Q: What does ωB97M-V/C-PCM//B3LYP-D4 give for Si-O bond breaking (silylated oxide or low-k film cluster: Si(CH3)3-OSi(OH)3, etching species: NH2O⁻, solvent: water) (3 further explicit waters, etchant at 1 mol/L, associative path) (remark: this method missed its lab check; the change with temperature is unreliable)?
A: The log₁₀(k_TST/s⁻¹) per bond (80 °C, [etchant] = 1 M) is -2.7.

Q: What does r²SCAN give for wurtzite-type GaN with zinc substituted on 16.7% and titanium on 16.7% of the cation sites (stress-free, one quasi-random Ga32Zn8Ti8N48 cell, single domain) (remark: not checked against measurements)?
A: The piezoelectric stress constant e33 is 0.89 C/m², the piezoelectric stress constant e31 is -0.38 C/m², the piezoelectric stress constant e15 is -0.20 C/m² and the e31,f is -0.69 C/m².

Q: What does HSE06 give for Hf on In's site in InGaZnO4 [P2/m] (with its cations ordered, in its lowest form at each charge) (remark: not checked against measurements)?
A: The minimum eigenvalue of the elastic dipole tensor P(q = +1), electron chemical potential at the VBM (positive for a defect that expands the host) is -2.9 eV, the middle eigenvalue of the elastic dipole tensor, charge state +1, E_F at the valence band maximum (positive for lattice expansion) is -0.5 eV and the largest principal value of the elastic dipole tensor in charge state +1 with the Fermi level at the VBM (positive for lattice expansion) is 3.0 eV.

Task: estimate the ωB97M-V/SMD//B3LYP-D4 result for H2SO4-mediated Si–N bond cleavage in the Si(NHSiH3)2(OH)-NHSiH3 cluster model of SiN_x in water (3 further explicit waters, etchant at 1 mol/L, its parts already together, associative path) (remark: this method missed its lab check).
Answer: electronic energy of the reactant complex relative to the isolated reactants -65.5 kJ mol⁻¹, electronic energy of the Si–O bond-forming first transition state with respect to the separated reactants -58.9 kJ mol⁻¹, electronic energy of the first intermediate (adduct) relative to the separated reactants -74.7 kJ mol⁻¹, electronic energy of the addition intermediate Int2 relative to the separated-reactant asymptote -73.8 kJ mol⁻¹, electronic energy of the hydrogen-transfer transition state (TS2) referenced to the infinitely separated reactants -65.5 kJ mol⁻¹ and ΔE_elec of the adduct intermediate Int3 vs. separated reactants -98.2 kJ mol⁻¹

Task: estimate the optB88-vdW//rev-vdW-DF2 result for the reaction Rh(acac)3* + H* → Rh(acac)2* + Hacac* on Rh(111) (Hacac: acetylacetone (enol), acac: acetylacetonate) (remark: this method puts whole depositions too far uphill).
Answer: reaction energy E_rxn, non-interacting separate adsorbates -1.02 eV

Task: estimate the ωB97X-D3(BJ) result for gaseous AlH2(OH)⁻ (doublet, anion of: dihydrido(hydroxo)aluminium) (remark: the ion is at best metastable).
Answer: highest Hirshfeld spin population of any monatomic H ligand on the central Al atom 0.06 and OH ligand Hirshfeld spin population 0.07

Task: estimate the PBE0-D3(BJ)/SMD//B3LYP-D4 result for Si-Ge bond oxidation in an aqueous medium with HO2⁻ as the oxidant (SiGe represented by a SiH(SiH3)2-GeH3 cluster) (3 further explicit waters, etchant at 1 mol/L, multistep oxidation) (remark: this method missed its lab check; ωB97M-V's barriers for Ge and SiGe are far above those from measured etch rates).
Answer: Gibbs energy of activation at 25 °C taken as the largest increase from the reactants or any preceding minimum 46.0 kJ mol⁻¹ and log₁₀(k_TST/s⁻¹) per bond (25 °C, [etchant] = 1 M) 4.7

Task: estimate the HSE06 (partly with r2SCAN force constants) + T-matrix and Boltzmann transport result for zinc at an interstitial site in 3C-silicon carbide (charge +2, no free-carrier scattering, 1e20 defects/cm³) (remark: the same calculation in r2SCAN missed its lab check on dopants that give free carriers; the defect's scattering is probably a little low).
Answer: average defect scattering rate of 2 THz phonons from the force-constant difference alone 0.10 ns⁻¹, average defect scattering rate of 3 THz phonons from the force-constant difference alone 0.61 ns⁻¹, average defect scattering rate of 4 THz phonons from the force-constant difference alone 2.3 ns⁻¹, average defect scattering rate of 6 THz phonons from the force-constant difference alone 17 ns⁻¹, average defect scattering rate of 8 THz phonons from the force-constant difference alone 85 ns⁻¹ and average defect scattering rate of 12 THz phonons from the force-constant difference alone 160 ns⁻¹

Task: estimate the PBEsol ΔSCF on r2SCAN+rVV10 geometries result for a C atom (in C6H10; bonded to 2 C, and to C of the surface) of reacted 3-hexyne (turned into C7H13 (with CH3 from the slab, on Si)) on α-cristobalite SiO2(101) with 2.4 OSiMe3 and 2.4 OH per nm² (coverage 0.61 per nm²) (remark: not checked against measurements; one of several forms of this termination; other products may be lower).
Answer: core-level C 1s binding-energy shift (relative to C bonded to 2 C in gaseous hexyne) -0.76 eV

Q: What does B3LYP-D4/C-PCM give for the first transition state (TS1) along the pathway by which HCl breaks the Ge–O bond of GeCl3-OGeH3 (a cluster representing GeO2) in water (3 further explicit waters, etchant at 1 mol/L, its parts already together, associative path; at this point: Ge-Cl forms)?
A: The Ge–O distance to the leaving group is 1.756 Å, the imaginary frequency (absolute value) is 91 cm^-1, the Ge···Cl distance for the bond being formed is 2.898 Å and the angle between the incoming and leaving groups at the reaction center is 81 deg.

Q: What does r2SCAN+rVV10 give for a slab model of the tetragonal HfO2 (001) surface (P42/nmc, free-standing, 6 cation layers) (indexed on a 3.6 × 3.6 × 5.2 Å cell, at -1.5% biaxial strain, bare) (remark: not checked against measurements)?
A: The average bond length d_avg in cation layer 1 from the surface (mean of both sides of the slab) is 2.031 Å, the average bond length d_avg in cation layer 2 from the surface (mean of both sides of the slab) is 2.092 Å and the average bond length d_avg in cation layer 3 from the surface (mean of both sides of the slab) is 2.111 Å.

Task: estimate the one-shot HSE06 on r2SCAN+rVV10 orbitals and geometries result for a substrate-free ZrO2 film 8 cation layers thick, cut parallel to the (201) plane of the antipolar Pbca crystal (indexed on a 10.1 × 5.3 × 5.1 Å cell, with 3 H2O taken up on each face per 75 Å² cell) (remark: not checked against measurements; sensitive to the arrangement of H).
Answer: ionization energy shift with respect to the bare film (referenced to the bulk band edge, average of both faces) 0.38 eV